At the r2SCAN level, BaSr5As3 in Cm shows a D_calc of 3.31 g/cm³, an energy above the convex hull of competing phases of 76 meV per atom, a cohesive energy E_c of 3.24 eV atom⁻¹ and an electronic density of states at the Fermi level N(E_F) of 0.33 per eV per atom. According to r2SCAN, monoclinic La3SrSbSe4 in #15 has a D_calc of 5.97 g/cm³, an energy above the convex hull of competing phases of 39 meV per atom and a cohesive energy E_c of 5.05 eV atom⁻¹. At the r2SCAN level, monoclinic NbO5P in #12 shows a D_calc of 3.63 g/cm³, an energy above the convex hull of competing phases of 40 meV per atom and a cohesive energy E_c of 6.09 eV atom⁻¹. According to r2SCAN+U, monoclinic MnBO3 in #15 has a D_calc of 4.14 g/cm³. According to r2SCAN, ScCoPt2 in I4/mmm has a D_calc of 13.50 g/cm³, an energy above the convex hull of competing phases of 115 meV per atom, a cohesive energy E_c of 5.83 eV atom⁻¹ and an electronic density of states at the Fermi level N(E_F) of 0.46 per eV per atom. According to r2SCAN, SmBiMn2Si2O10 in C2 has a D_calc of 6.05 g/cm³ and an energy above the convex hull of competing phases of 15 meV per atom. According to r2SCAN+rVV10, triclinic Cd12Na2Se2S13 in #1 has a D_calc of 4.57 g/cm³, an energy above the convex hull of competing phases of 31 meV per atom and a cohesive energy E_c of 2.96 eV atom⁻¹. According to r2SCAN, MoP in Pnma has a D_calc of 7.25 g/cm³, a cohesive energy E_c of 5.11 eV atom⁻¹ and an electronic density of states at the Fermi level N(E_F) of 0.468 per eV per atom. Experiment gives MoP (P-6m2) a density of 7.34 g/cm³. At the r2SCAN+rVV10 level, monoclinic Y2BaTe4 in #8 shows a D_calc of 5.03 g/cm³, an energy above the convex hull of competing phases of 65 meV per atom and a cohesive energy E_c of 4.77 eV atom⁻¹. At the r2SCAN level, Sr2AlIrS5 in Pnma shows a D_calc of 4.67 g/cm³, an energy above the convex hull of competing phases of 185 meV per atom and a cohesive energy E_c of 4.67 eV atom⁻¹. According to r2SCAN, hexagonal Be2W2C3 in #194 has a D_calc of 11.42 g/cm³, an energy above the convex hull of competing phases of 14 meV per atom, a cohesive energy E_c of 6.84 eV atom⁻¹ and an electronic density of states at the Fermi level N(E_F) of 0.08 per eV per atom. According to r2SCAN, orthorhombic Ni3Co3Mo in #44 has a D_calc of 9.37 g/cm³, an energy above the convex hull of competing phases of 76 meV per atom, a cohesive energy E_c of 4.78 eV atom⁻¹ and an electronic density of states at the Fermi level N(E_F) of 0.75 per eV per atom.